DFT results

Crystal & Symmetry & Method & Formation enthalpy [eV per atom] \\
\hline
tetragonal LaIr3P & I4mm & r2SCAN meta-GGA & -0.84 \\
triclinic C14H10S5 & P-1 & r2SCAN+rVV10 & 0.08 \\